Formula; Theory; Remark; n-type Schottky barrier height [eV]; p-type Schottky barrier height [eV]; measured
face-centered cubic Pt(100)/cubic ZnS(100) contact, coincidence cell 2; r2SCAN+rVV10 with HSE06 band edges; this method failed a lab check: a barrier's change between two metals on one substrate; 1.75; 1.66; "Pt on ZnS: Schottky barrier for electrons = 1.84 eV (300 K, n-type; average where reported values spread)"
cubic BaMoO3(100)/hexagonal CaP(10-10) contact; r2SCAN+rVV10 with HSE06 band edges; this method failed a lab check: a barrier's change between two metals on one substrate; 0.709; 0.318; -
tetragonal FeNi(001)/orthorhombic perovskite KNbO3(100) contact; r2SCAN+rVV10 with HSE06 band edges; this method failed a lab check: a barrier's change between two metals on one substrate; 0.0241; 3.27; -
marcasite-type NiSb2(010)/β-TeO3(01-12) contact, coincidence cell 2; r2SCAN+rVV10 with HSE06 band edges; this method failed a lab check: a barrier's change between two metals on one substrate; 0.0126; 3.13; -
P42/mnm MoO2(101) on P3121 GeO2(10-10); r2SCAN+rVV10 with HSE06 band edges; this method failed a lab check: a barrier's change between two metals on one substrate; 0.564; 4.87; -
hexagonal ZrNi3(0001)/cubic ThO2(111) contact; r2SCAN+rVV10 with HSE06 band edges; this method failed a lab check: a barrier's change between two metals on one substrate; 2.19; 3.84; -
cubic Fe(110)/cubic KMgF3(100) contact, coincidence cell 3; r2SCAN+rVV10 with HSE06 band edges; this method failed a lab check: a barrier's change between two metals on one substrate; 4.26; 5.54; -
Pd in contact with BeTe(001); r2SCAN with HSE06 band edges; "this method failed a lab check: a barrier's change between two contacts on one III–V crystal; this method failed a lab check: a barrier's change between two nitrides or other such compounds on Si or Ge"; 1.95; 0.459; -
monolayer MoSSe (S side down) on TaN(100); r2SCAN+rVV10 with HSE06 band edges; this method failed a lab check: a barrier's change between two contacts, against spectra; 0.401; 1.55; -
monolayer ZrS2 on TaS2; r2SCAN+rVV10 with HSE06 band edges; this method failed a lab check: a barrier's change between two contacts, against spectra; 1.02; 0.970; -
NbN(100)–1L-GeS interface; r2SCAN+rVV10 with HSE06 band edges; "the sheet didn't stay whole; this method failed a lab check: a barrier's change between two contacts, against spectra"; 0.629; 1.77; -
YSi in contact with GaP(110); r2SCAN with HSE06 band edges; "this method failed a lab check: a barrier's change between two contacts on one III–V crystal; this method failed a lab check: a barrier's change between two nitrides or other such compounds on Si or Ge"; 1.20; 1.03; -
Cu on Ge(111); r2SCAN with HSE06 band edges; -; 0.564; 0.0882; Cu on Ge: Schottky barrier for electrons = 0.51 eV (n-type, current-voltage)
Li on GaP(001); r2SCAN with HSE06 band edges; "this method failed a lab check: a barrier's change between two contacts on one III–V crystal; this method failed a lab check: a barrier's change between two nitrides or other such compounds on Si or Ge"; 0.828; 1.41; -
Bi in contact with SiGe(001); r2SCAN with HSE06 band edges; -; 0.571; 0.463; -
Pm-3m FeNi3(110) on Fm-3m CaO(100), fit 2; r2SCAN+rVV10 with HSE06 band edges; this method failed a lab check: a barrier's change between two metals on one substrate; 1.76; 3.55; -